Calculated properties

Pb2V4O9F2 [C2/m] by PBE+U → lattice constant a 14.75 Å, lattice constant b 3.890 Å, lattice constant c 10.14 Å, β of the conventional cell 132.6 °
Ta2WMoS8 [Pmm2], -1% biaxial strain in the (010) plane by r2SCAN+D3(BJ) → lattice constant a 3.220 Å, lattice constant b 12.24 Å, lattice constant c 5.590 Å, density 6.767 g/cm³, mean distance to the nearest neighbour 2.415 Å, shortest distance from S to its first shell of neighbours 2.409 Å
HfTi6N7 [I4/mmm], -2% biaxial strain in the (001) plane by r2SCAN → lattice constant a 2.974 Å, lattice constant c 30.32 Å, density 6.983 g/cm³, mean distance to the nearest neighbour 2.097 Å, shortest distance from Hf to its first shell of neighbours 2.103 Å, longest distance from Hf to its first shell of neighbours 2.227 Å
Ti3V3C2N4 [C2/m], +2.4% biaxial strain in the (001) plane by PBE → lattice constant a 10.14 Å, lattice constant b 3.047 Å, lattice constant c 8.328 Å, density 5.385 g/cm³, mean distance to the nearest neighbour 2.040 Å, shortest distance from Ti to its first shell of neighbours 2.044 Å